First-principles data

Within r²SCAN, MgHf3C2N2 [R-3m] is found to have a density of 10.68 g/cm³, an energy above competing phases of 41 meV/atom, a cohesive energy of 7.04 eV/atom and a states at Fermi level of 0.09 per eV per atom.
tetragonal HgCdS<sub>2</sub> [No. 122] was studied in r2SCAN+rVV10, where its density equals 6.19 g/cm³, its energy above competing phases equals 26 meV/atom and its cohesive energy equals 2.54 eV/atom.
tetragonal Fe<sub>3</sub>S [No. 129] was studied in r²SCAN, where its density equals 5.58 g/cm³, its energy above competing phases equals 153 meV/atom, its cohesive energy equals 4.36 eV/atom and its states at Fermi level equals 0.61 per eV per atom. As measured, Fe3S (Cr3P type, I-4) has a density of 7.033 g/cm³ (298 K).
Within r²SCAN, tetragonal K<sub>4</sub>RuSn<sub>4</sub> [No. 124] is found to have a density of 3.75 g/cm³, an energy above competing phases of 165 meV/atom, a cohesive energy of 2.69 eV/atom and a states at Fermi level of 0.22 per eV per atom.
Within r2SCAN+rVV10, monoclinic AsTe<sub>2</sub> [No. 5] is found to have a density of 6.30 g/cm³ and a cohesive energy of 2.67 eV/atom.
rhombohedral W<sub>2</sub>O<sub>3</sub> [No. 167] was studied in r2SCAN+U, where its density equals 11.84 g/cm³.
Within r²SCAN, orthorhombic LuNiSi<sub>3</sub> [No. 65] is found to have a density of 6.76 g/cm³, an energy above competing phases of -21 meV/atom, a cohesive energy of 5.27 eV/atom and a states at Fermi level of 0.23 per eV per atom.
Within r²SCAN, monoclinic Fe<sub>5</sub>Ga<sub>10</sub>Ge [No. 10] is found to have a density of 7.02 g/cm³ and a cohesive energy of 3.49 eV/atom.
Within r2SCAN+rVV10, orthorhombic HfSn<sub>2</sub>Se<sub>4</sub> [No. 55] is found to have a density of 6.11 g/cm³, an energy above competing phases of 41 meV/atom and a cohesive energy of 4.38 eV/atom.
Within r2SCAN+rVV10, monoclinic In<sub>8</sub>Te<sub>12</sub>S<sub>3</sub> [No. 15] is found to have a density of 5.69 g/cm³, an energy above competing phases of -12 meV/atom and a cohesive energy of 3.09 eV/atom.
chalcopyrite CuBSe<sub>2</sub> was studied in r²SCAN, where its density equals 5.71 g/cm³, its energy above competing phases equals 42 meV/atom and its cohesive energy equals 3.97 eV/atom.
Within r²SCAN, monoclinic GaVO<sub>4</sub> [No. 13] is found to have a density of 3.45 g/cm³, an energy above competing phases of 19 meV/atom and a cohesive energy of 5.46 eV/atom.
monoclinic Pb<sub>6</sub>TiO<sub>8</sub> [No. 14] was studied in r²SCAN, where its density equals 8.01 g/cm³ and its cohesive energy equals 4.58 eV/atom.
Within r²SCAN, orthorhombic YAc<sub>2</sub>RhO<sub>7</sub> [No. 63] is found to have a density of 7.90 g/cm³, a cohesive energy of 6.05 eV/atom and a states at Fermi level of 0.154 per eV per atom.
rhombohedral AlB [No. 166] was studied in r²SCAN, where its density equals 2.98 g/cm³, its cohesive energy equals 4.88 eV/atom and its states at Fermi level equals 0.183 per eV per atom.
Within optB86b-vdW, Zn2GaAl3 [P-3m1] is found to have a density of 4.82 g/cm³, an energy above competing phases of 29 meV/atom and a states at Fermi level of 0.38 per eV per atom.
Within r2SCAN+rVV10, Hg2Mo2As3PSe4 [Pm] is found to have a density of 7.06 g/cm³, an energy above competing phases of 58 meV/atom and a cohesive energy of 3.43 eV/atom.
Cu37Ga9Si6 [R3m] was studied in GGA-PBEsol, where its density equals 8.34 g/cm³, its energy above competing phases equals 21 meV/atom and its states at Fermi level equals 0.16 per eV per atom.
Within r2SCAN+rVV10, cubic CaPb<sub>3</sub>Te<sub>4</sub> [No. 221] is found to have a density of 7.18 g/cm³, an energy above competing phases of 6 meV/atom and a cohesive energy of 3.52 eV/atom.
Within r2SCAN+rVV10, marcasite-type OsSb<sub>2</sub> is found to have a density of 11.19 g/cm³, an energy above competing phases of -64 meV/atom and a cohesive energy of 4.79 eV/atom. Measurements on it find a density of 11.31 g/cm³ (loellingite).
Within r²SCAN, rhombohedral AgAs<sub>6</sub> [No. 148] is found to have a density of 5.94 g/cm³, an energy above competing phases of 122 meV/atom, a cohesive energy of 2.75 eV/atom and a states at Fermi level of 0.54 per eV per atom.
Within r²SCAN, Rb6BaSi8O20 [P4/mbm] is found to have a density of 3.55 g/cm³ and a cohesive energy of 5.64 eV/atom.
Within r²SCAN, V3BN [Cmcm] is found to have a density of 6.02 g/cm³, an energy above competing phases of 26 meV/atom, a cohesive energy of 6.00 eV/atom and a states at Fermi level of 0.48 per eV per atom.
Within GGA-PBEsol, tetragonal HfCuSi<sub>2</sub> [No. 129] is found to have a density of 8.37 g/cm³, an energy above competing phases of 4 meV/atom and a states at Fermi level of 0.38 per eV per atom.
tetragonal Cu<sub>2</sub>SCl [No. 115] was studied in r²SCAN, where its density equals 4.36 g/cm³, its energy above competing phases equals -6 meV/atom, its cohesive energy equals 3.48 eV/atom and its states at Fermi level equals 0.53 per eV per atom.
Within r2SCAN+rVV10, tetragonal Li<sub>4</sub>Ti<sub>4</sub>Ni<sub>5</sub>Ge<sub>5</sub> [No. 82] is found to have a density of 6.13 g/cm³ and a cohesive energy of 4.55 eV/atom.
Within r²SCAN, Ag2PdPtS4 [Cmmm] is found to have a density of 6.55 g/cm³, an energy above competing phases of 37 meV/atom and a cohesive energy of 3.71 eV/atom.
orthorhombic AlGe<sub>2</sub>As [No. 25] was studied in r²SCAN, where its density equals 4.47 g/cm³, its energy above competing phases equals 32 meV/atom and its cohesive energy equals 3.84 eV/atom.
rhombohedral MgCo<sub>2</sub>O<sub>4</sub> [No. 160] was studied in r²SCAN, where its density equals 5.12 g/cm³, its energy above competing phases equals 62 meV/atom and its cohesive energy equals 4.99 eV/atom.
Zr3Si4Se [Pmmn] was studied in r²SCAN, where its density equals 5.45 g/cm³, its energy above competing phases equals 9 meV/atom, its cohesive energy equals 5.72 eV/atom and its states at Fermi level equals 0.28 per eV per atom.
tetragonal CaCu<sub>4</sub>Cd<sub>2</sub> [No. 139] was studied in r²SCAN, where its density equals 7.26 g/cm³, its energy above competing phases equals 118 meV/atom, its cohesive energy equals 2.87 eV/atom and its states at Fermi level equals 0.37 per eV per atom.
Suzuki-type Li6MgBr8 [Fm-3m] was studied in r²SCAN, where its density equals 3.54 g/cm³, its energy above competing phases equals 4 meV/atom and its cohesive energy equals 3.19 eV/atom.